DD-r2SCAN run on InGaZnO4 in P2/m, Li on Zn's site next to N on O's site, with its cations ordered, in its lowest form at each charge (remark: the pair may not be bound; not checked against measurements) finished: relaxation volume for q = -2, E_F at the VBM = -2.1 Å3, trace of the relaxation volume tensor for q = -2, E_F at the CBM = -9.4 Å3, change in formation energy per unit tensile biaxial strain in the (001) plane for charge state -2 with the Fermi level at the valence band maximum = -139 meV/%, strain derivative of the defect formation energy under uniaxial tension along [100], charge state -2, Fermi level at the VBM = -19 meV/%